DFT results

Si$_{0.5}$Ge$_{0.5}$(100)-(2×1):Cl (1 Cl per dimer atom), reaction SiH4 → SiH3* + H* (opening one of the surface's Si-Ge bonds), 1.22 nm² supercell / ωB97M-V//r²SCAN+rVV10 (remark: r2SCAN+rVV10 missed its lab check on barriers; one random arrangement of the alloy) / E$_{TS}$ − E$_{IS}$, with the adsorbed state as initial state (IS) 1.94 eV / E$_{TS}$ relative to the separated reactants 1.79 eV
cobalt adatom on palladium (100) / transition-state theory on r²SCAN+rVV10 with PBEsol's prefactor (remark: this method missed its lab check on barriers; the slab's magnetism may be an artefact) / surface-diffusion hop rate per path, lowest-barrier direction, 25 °C 0.00053 s⁻¹ / surface-diffusion hop rate per path, lowest-barrier direction, 100 °C 0.83 s⁻¹ / surface-diffusion hop rate per path, lowest-barrier direction, 250 °C 3700 s⁻¹ / surface-diffusion hop rate per path, lowest-barrier direction, 400 °C 380000 s⁻¹
reaction of adsorbed Ru(C$_{2}$H$_{5}$) with adsorbed H to give adsorbed Ru and adsorbed C$_{2}$H$_{6}$ on the (10$\bar{1}$5) surface of ruthenium / rev-vdW-DF2 / breaking Ru-C bond distance at the TS 2.85 Å / C···H distance in the TS geometry (bond making) 1.45 Å / absolute value of the transition-state imaginary frequency, frozen slab 857 1/cm / total net Bader charge of the adsorbed species in the TS geometry -0.15 e / change in forward activation energy on including zero-point energy 0.02 eV
Ru(cyclo[C(CHCH3)CHCHCHCH])(EtCp) adsorbed on Ru/Si-terminated CsCl-type RuSi(110) / rev-vdW-DF2 / closest Ru(ads)–Si(surf) contact 2.40 Å / nearest-neighbour distance from adsorbate Ru to surface Ru 2.91 Å / closest C(ads)–Ru(surf) contact 2.17 Å / longest C-C bond length in the adsorbate 1.52 Å / longest intra-adsorbate Ru-C bond length 2.52 Å / length of the Ru–H bond in the adsorbed state 1.74 Å
H_O in a-GaZnO (Ga:Zn = 1:5), charge 0, H coordinated by 2 Zn (1.71 Å, 1.72 Å), nearest-neighbour O of H at 2.60 Å / r2SCAN (remark: a learned potential made the glass) / Bader charge of the hydrogen atom -0.47 e
loss of one H atom from adsorbed CH$_{3}$N(CH$_{3}$)CH$_{2}$CH$_{2}$NCH$_{3}$ to the Ni/Si-terminated NiSi(111) surface, leaving CH$_{3}$N(CH$_{3}$)CH$_{2}$CH$_{2}$NCH$_{2}$* and H* / r²SCAN+rVV10//rev-vdW-DF2 (remark: not checked against measurements) / ΔE$_{rxn}$ (species adsorbed separately) -0.48 eV
second intermediate species formed as H$_{3}$PO$_{4}$ splits the germanium–oxygen bond of GeCl$_{3}$-OGeH$_{3}$ (a cluster mimicking GeO$_{2}$) in aqueous solution, 3 further explicit waters, etchant at 1 mol/L, associative path; at this point: adduct / ωB97M-V/SMD//B3LYP-D4 / Wiberg bond index of the Ge–O bond to the leaving group 0.44 / charge of the central Ge in Knizia's intrinsic atomic orbital scheme 1.27 e / intrinsic atomic orbital (IAO) charge of the departing oxygen -0.77 e
aqueous [VO(O2)2(H2O)]⁻, roughly pentagonal pyramidal, singlet, ligand bound by 4 O; ligand, in any protonation state: peroxide / B3LYP-D4/C-PCM with 12 explicit outer waters / average V–O(ligand) bond length 1.882 Å / average V–O distance to the oxo ligands 1.593 Å / average V–O distance to the coordinated water molecules 2.023 Å / number of H-bonds donated by the solute to the outer waters 2 / number of hydrogen bonds accepted from outer-sphere water molecules 7
gas-phase dissociative ionization e⁻ + InMe(OMe) → InMe⁺ + OCH3 + 2 e⁻ / B2GP-PLYP-D3(BJ)//ωB97X-D3(BJ) (remark: not checked against measurements) / minimum energy thermochemically required for the reaction at 0 K 9.17 eV
Cl substituting for Cu at the coincidence interface of Al-terminated θ-CuAl2(001) with two sheets of graphene, 1 solute atom/1.08 nm², supercell matching 3:20 surface cells, rotation θ = 15°, ε(graphene) = 3.5%, -0.4% / r²SCAN+rVV10 (remark: not checked against measurements; an idealized interface, with no sites tried inside the graphene) / ΔE$_{FS}$ of a substitutional solute, bulk CuAl$_{2}$ site to CuAl$_{2}$ fracture surface (negative if bound) -3.07 eV
GaN (gallium mononitride), interstitial Ti, M$_{tot}$ = 1 μ_B at q = +3, M$_{tot}$ = 2 μ_B at q = +2 / HSE06 (remark: one vibration describes it poorly; such values missed their lab check) / Huang–Rhys factor in charge state +3, starting from the geometry of charge state +2 36 / effective harmonic phonon energy of the q = +3 potential energy curve in the +3/+2 configuration coordinate diagram 19 meV / Huang–Rhys factor in charge state +2, starting from the geometry of charge state +3 47 / effective harmonic phonon energy of the q = +2 potential energy curve in the +3/+2 configuration coordinate diagram 20 meV / PL FWHM (0 K, hole capture, initial charge +2) 0.29 eV
gaseous CrF2, name: chromium difluoride / r²SCAN-D4//ωB97X-D3(BJ) (remark: not checked against measurements) / vertical ionization energy 9.91 eV / first adiabatic ionization energy 9.64 eV / vertical electron affinity (VEA) 1.14 eV / adiabatic electron affinity 1.60 eV